r2SCAN predicts that a neutral missing Sc atom in MgSc2InN (magnesium scandium indium nitride) (space group P4/mmm) (periodic cell with 30 atoms) has a mean outward shift of the defect site's first shell of neighbours of 0.131 Å and a largest shift of a host atom of 0.133 Å.

HSE06 predicts that a neutral Si vacancy (site 3 of 9) in Si (space group P21/m) (periodic cell with 36 atoms) (remark: doubtful: the cell, or its vacuum, may be too small for this result) has a mean outward shift of the defect site's first shell of neighbours of 0.186 Å and a largest shift of a host atom of 0.808 Å.

r2SCAN predicts that a neutral Ir antisite on the Rh site in La2Ir3RhSi4 (lanthanum iridium rhodium silicide) (space group P-4m2) (periodic cell with 40 atoms) has a mean outward shift of the defect site's first shell of neighbours of -0.001 Å and a largest shift of a host atom of 0.004 Å.

r2SCAN gives a neutral missing Sr atom in SrRuCoAs2 (strontium ruthenium cobalt arsenide) (space group I-4m2) (periodic cell with 25 atoms) a mean outward shift of the defect site's first shell of neighbours of 0.009 Å and a largest shift of a host atom of 0.140 Å.

r2SCAN predicts that a neutral missing S atom (next to 3 Sc and 3 Zr) in Sc2ZrS3 (scandium zirconium sulfide) (space group P63/mmc) (periodic cell with 36 atoms) has a mean outward shift of the defect site's first shell of neighbours of -0.030 Å and a largest shift of a host atom of 0.136 Å.

r2SCAN gives a neutral Cu vacancy (site 4 of 7) in Cu14ZnGe (space group Amm2) (48-atom cell) a mean outward shift of the defect site's first shell of neighbours of -0.024 Å and a largest shift of a host atom of 0.065 Å.

r2SCAN gives a neutral Pt antisite on the Ni site (next to 4 Fe, 2 Ni, 2 Pd and 4 Pt) in Fe3Pt4PdNi4 intermetallic (space group Pm) (periodic cell with 24 atoms) a mean outward shift of the defect site's first shell of neighbours of 0.041 Å and a largest shift of a host atom of 0.106 Å.

r2SCAN+rVV10 gives a neutral Te antisite on the Ti site in MoTiTe4 (molybdenum titanium telluride) (space group P-6m2) (periodic cell with 24 atoms) a mean outward shift of the defect site's first shell of neighbours of 0.239 Å and a largest shift of a host atom of 0.356 Å.